hybrid DFT (HSE06) run on interstitial O near the interface of amorphous HfO2 on amorphous In3GaZn2O8, 0.9 Å into the amorphous HfO2 from interface 1, bonded to 2 Hf + 1 O at charge +1, bonded to 1 Hf + 1 In + 1 Zn at charge -2 (remark: one site in one model; this method missed its lab check) finished: isotropic O-17 hyperfine coupling of the atom with the most spin (charge state +1) = -52.8 MHz
hybrid DFT (HSE06) run on V_O with added S near the a-Al2O3/a-InGaZnO4 interface, 0.4 angstroms inside the Al2O3 (amorphous) from interface 2 (remark: one site in one model; this method missed its lab check) finished: isotropic O-17 hyperfine coupling of the atom with the most spin (charge state +1) = -126.8 MHz
hybrid DFT (HSE06) run on near-interface Ga vacancy with 2 added H in an amorphous Al2O3/amorphous InGa3Zn2O8 stack, 2.2 angstroms inside the InGa3Zn2O8 (amorphous) from interface 1 (remark: one site in one model; this method missed its lab check) finished: isotropic O-17 hyperfine coupling of the atom with the most spin (charge state 0) = -44.9 MHz